{"compound": "zirconium germanate", "space_group": "Cmmm", "method": "MACE-MPA-0 (machine-learned potential)", "polycrystalline shear modulus in the Voigt-Reuss-Hill approximation [GPa]": 96.35, "VRH-averaged elastic modulus E [GPa]": 248.4, "isotropic Poisson ratio (VRH)": 0.289, "polycrystalline longitudinal sound velocity [km s⁻¹]": 7.707, "polycrystalline shear wave velocity [km s⁻¹]": 4.198, "elastic Debye temperature θD [K]": 617.0}
{"compound": "SrRu2GeAs", "space_group": "I4mm", "system": "+3% biaxial strain parallel to (001)", "method": "HSE06 hybrid DFT", "computed band-gap energy [eV]": 0.00}